Calculated properties

Formula; Symmetry; System; Theory; Result
BiIn(100) surface; P4/nmm; 14.9 Å film; PBE; "average nearest-neighbour interatomic distance 3.126 Å; film thickness t from the outermost nuclear positions 12.29 Å; shortest nearest-neighbor distance 3.099 Å"
Cu3Ni(110) surface; Pmmm; 8.2 Å film; PBEsol; "average nearest-neighbour interatomic distance 2.465 Å; film thickness t from the outermost nuclear positions 6.166 Å; shortest nearest-neighbor distance 2.424 Å"
Bi2Li2Se3S(100) surface; Imm2; 14.0 Å film; LDA; "average nearest-neighbour interatomic distance 2.685 Å; film thickness t from the outermost nuclear positions 11.33 Å; shortest nearest-neighbor distance 2.604 Å"
Ta2O5; Cmmm; (010) surface, 6.4 Å film; LDA; "average nearest-neighbour interatomic distance 1.917 Å; film thickness t from the outermost nuclear positions 4.515 Å; shortest nearest-neighbor distance 1.870 Å"
θ-CuAl2(101) surface; -; 3.8 Å film; PBE; "average nearest-neighbour interatomic distance 2.488 Å; film thickness t from the outermost nuclear positions 2.311 Å; shortest nearest-neighbor distance 2.467 Å"
Hf2ZrS3Se3; Cm; sheet, 2 layers; PBE+D3(BJ); "average nearest-neighbour interatomic distance 2.584 Å; thickness between the outermost atoms 9.194 Å; mean interlayer distance 5.952 Å"
lautite (CuAsS); -; (001) facet, 5.5 Å film; PBE; "average nearest-neighbour interatomic distance 2.179 Å; film thickness t from the outermost nuclear positions 4.168 Å; shortest nearest-neighbor distance 2.139 Å"
chalcopyrite MgSiAs2(110) surface; I-42d; 8.4 Å film; PBEsol; "average nearest-neighbour interatomic distance 2.387 Å; film thickness t from the outermost nuclear positions 7.177 Å; shortest nearest-neighbor distance 2.243 Å"
GaInSe2; R3m; two-dimensional structure, 3 layers; PBE+D3(BJ); "average nearest-neighbour interatomic distance 2.571 Å; thickness between the outermost atoms 21.42 Å; mean interlayer distance 8.148 Å"
Mn3Zn2Al; P4/mmm; (110) surface, 3.9 Å film; PBE; "average nearest-neighbour interatomic distance 2.618 Å; film thickness t from the outermost nuclear positions 2.172 Å; shortest nearest-neighbor distance 2.584 Å"
Ge3N4; -; film with its surfaces parallel to the (0001) planes, about 8 Å thick, with Sb for the outermost N; PBE; "average nearest-neighbour interatomic distance 1.928 Å; thickness between the outermost atoms 9.018 Å; shortest interatomic distance between a substituted site and the remainder of the film 3.049 Å"
CoPtNi; Imm2; (100) surface, 5.3 Å film; PBE; "average nearest-neighbour interatomic distance 2.462 Å; film thickness t from the outermost nuclear positions 3.796 Å; shortest nearest-neighbor distance 2.440 Å"
η-Sn4Au(001) surface; Ccce; 6.7 Å film; PBE; "average nearest-neighbour interatomic distance 2.736 Å; film thickness t from the outermost nuclear positions 4.898 Å; shortest nearest-neighbor distance 2.722 Å"
CoN(110) surface; F-43m; 4.5 Å film; PBE; "average nearest-neighbour interatomic distance 1.772 Å; film thickness t from the outermost nuclear positions 3.061 Å; shortest nearest-neighbor distance 1.740 Å"
ZnBaO2(10-10) surface; P3_121; 6.8 Å film; PBEsol; "average nearest-neighbour interatomic distance 2.057 Å; film thickness t from the outermost nuclear positions 6.032 Å; shortest nearest-neighbor distance 1.830 Å"
CaSrSi(010) surface; Pnma; 7.3 Å film; PBEsol; "average nearest-neighbour interatomic distance 2.948 Å; film thickness t from the outermost nuclear positions 5.893 Å; shortest nearest-neighbor distance 2.848 Å"
Ti; Fm-3m; (001) surface, 16.2 Å film; PBEsol; "average nearest-neighbour interatomic distance 2.807 Å; film thickness t from the outermost nuclear positions 13.98 Å; shortest nearest-neighbor distance 2.752 Å"
FeCo(001) surface; Imma; 12.1 Å film; PBE; "average nearest-neighbour interatomic distance 2.429 Å; film thickness t from the outermost nuclear positions 10.13 Å; shortest nearest-neighbor distance 2.378 Å"
SnPbSb2(11-20) surface; R3m; 8.3 Å film; LDA; "average nearest-neighbour interatomic distance 2.886 Å; film thickness t from the outermost nuclear positions 8.136 Å; shortest nearest-neighbor distance 2.814 Å"
Cs2LiCl3; Cmcm; (110) surface, 4.2 Å film; PBE; "average nearest-neighbour interatomic distance 2.615 Å; film thickness t from the outermost nuclear positions 2.951 Å; shortest nearest-neighbor distance 2.244 Å"
NbTaN2(11-20) surface; P-6m2; 6.0 Å film; PBE; "average nearest-neighbour interatomic distance 2.072 Å; film thickness t from the outermost nuclear positions 4.399 Å; shortest nearest-neighbor distance 2.008 Å"
zincblende CdO(110) surface; -; 7.2 Å film; r²SCAN; "average nearest-neighbour interatomic distance 2.137 Å; film thickness t from the outermost nuclear positions 5.445 Å; shortest nearest-neighbor distance 2.091 Å"
SnGeBi4Te8; C2/m; two-dimensional structure, 1 layer; rVV10; "average nearest-neighbour interatomic distance 3.098 Å; thickness between the outermost atoms 11.35 Å; unit cell dimension a 4.441 Å; lattice parameter b 7.705 Å"
PtMoS3Se; Pm; two-dimensional structure, 3 layers; rVV10; "average nearest-neighbour interatomic distance 2.427 Å; thickness between the outermost atoms 16.41 Å; mean interlayer distance 6.291 Å"
MoSiC2; R3m; (11-20) surface, 6.2 Å film; PBE; "average nearest-neighbour interatomic distance 1.882 Å; film thickness t from the outermost nuclear positions 4.847 Å; shortest nearest-neighbor distance 1.811 Å"
SiO2(010) surface; Cc; 4.4 Å film; PBE; "average nearest-neighbour interatomic distance 1.640 Å; film thickness t from the outermost nuclear positions 2.279 Å; shortest nearest-neighbor distance 1.621 Å"
L10 PtNi(110) surface; P4/mmm; 9.6 Å film; PBE; "average nearest-neighbour interatomic distance 2.601 Å; film thickness t from the outermost nuclear positions 7.640 Å; shortest nearest-neighbor distance 2.577 Å"
rhombohedral Bi; R-3m; (0001) surface, 3.9 Å film; r²SCAN; "average nearest-neighbour interatomic distance 3.084 Å; film thickness t from the outermost nuclear positions 1.629 Å; shortest nearest-neighbor distance 3.084 Å"
gray antimony (Sb); -; (0001) facet, 11.0 Å film; r²SCAN; "average nearest-neighbour interatomic distance 2.929 Å; film thickness t from the outermost nuclear positions 9.262 Å; shortest nearest-neighbor distance 2.924 Å"
NiCoFe(100) surface; I4mm; 6.2 Å film; PBE; "average nearest-neighbour interatomic distance 2.405 Å; film thickness t from the outermost nuclear positions 4.825 Å; shortest nearest-neighbor distance 2.347 Å"
NiS(001) surface; Fm-3m; 4.7 Å film; PBEsol; "average nearest-neighbour interatomic distance 2.163 Å; film thickness t from the outermost nuclear positions 2.812 Å; shortest nearest-neighbor distance 2.163 Å"
Sn; -; film with its surfaces parallel to the (110) planes, about 10 Å thick, with Ge for the outermost Sn; PBE; "average nearest-neighbour interatomic distance 2.874 Å; thickness between the outermost atoms 7.806 Å; shortest interatomic distance between a substituted site and the remainder of the film 2.805 Å"